Simulation summary

PrBi$_2$O$_4$Br [P4/mmm, #123] by r²SCAN → centre of the most intense infrared absorption band 261 1/cm, intensity of the strongest IR band 5118 km/mol, total intensity of the IR-active modes 7432 km/mol, wavenumber of the highest-lying longitudinal polar phonon 521 1/cm
CuB4O7 [Cmcm] by r2SCAN and HSE06 → centre of the most intense infrared absorption band 923 1/cm, intensity of the strongest IR band 2078 km/mol, total intensity of the IR-active modes 11748 km/mol, wavenumber of the highest-lying longitudinal polar phonon 1326 1/cm
Na$_2$Cd(PO$_4$)F [Pnma, #62] by r²SCAN → centre of the most intense infrared absorption band 1036 1/cm, intensity of the strongest IR band 992 km/mol, total intensity of the IR-active modes 3982 km/mol, wavenumber of the highest-lying longitudinal polar phonon 1126 1/cm
Ag$_2$MgGaF$_7$ [Imma, #74] by r²SCAN → centre of the most intense infrared absorption band 246 1/cm, intensity of the strongest IR band 291 km/mol, total intensity of the IR-active modes 2483 km/mol, wavenumber of the highest-lying longitudinal polar phonon 596 1/cm
YCu$_2$O$_4$ [C2/c, #15] by PBEsol+U → centre of the most intense infrared absorption band 576 1/cm, intensity of the strongest IR band 762 km/mol, total intensity of the IR-active modes 3530 km/mol, wavenumber of the highest-lying longitudinal polar phonon 637 1/cm
Y$_2$TeS$_2$ [Immm, #71] by r2SCAN+rVV10 and r2SCAN → centre of the most intense infrared absorption band 262 1/cm, intensity of the strongest IR band 1055 km/mol, total intensity of the IR-active modes 2561 km/mol, wavenumber of the highest-lying longitudinal polar phonon 367 1/cm
Ag2ZnSiTe4 [I-42m] by r2SCAN+rVV10 and r2SCAN → centre of the most intense infrared absorption band 321 1/cm, intensity of the strongest IR band 546 km/mol, total intensity of the IR-active modes 1210 km/mol, wavenumber of the highest-lying longitudinal polar phonon 355 1/cm
ScF$_3$ (scandium trifluoride) [R$\bar{3}$c, #167] by r²SCAN → centre of the most intense infrared absorption band 464 1/cm, intensity of the strongest IR band 1045 km/mol, total intensity of the IR-active modes 2114 km/mol, wavenumber of the highest-lying longitudinal polar phonon 671 1/cm
α-Y$_2$NCl$_3$ by r²SCAN → centre of the most intense infrared absorption band 432 1/cm, intensity of the strongest IR band 1496 km/mol, total intensity of the IR-active modes 3734 km/mol, wavenumber of the highest-lying longitudinal polar phonon 609 1/cm
KNaSi2O5 [P21/c] by r²SCAN → centre of the most intense infrared absorption band 961 1/cm, intensity of the strongest IR band 1089 km/mol, total intensity of the IR-active modes 4951 km/mol, wavenumber of the highest-lying longitudinal polar phonon 1163 1/cm
half-Heusler LiMgBi [F$\bar{4}$3m, #216] by r2SCAN+rVV10 and r2SCAN → centre of the most intense infrared absorption band 204 1/cm, intensity of the strongest IR band 778 km/mol, total intensity of the IR-active modes 929 km/mol, wavenumber of the highest-lying longitudinal polar phonon 279 1/cm
C6H6CuN5 [Pmmn] by r2SCAN+rVV10 and r2SCAN → centre of the most intense infrared absorption band 2254 1/cm, intensity of the strongest IR band 2225 km/mol, total intensity of the IR-active modes 3576 km/mol, wavenumber of the highest-lying longitudinal polar phonon 3107 1/cm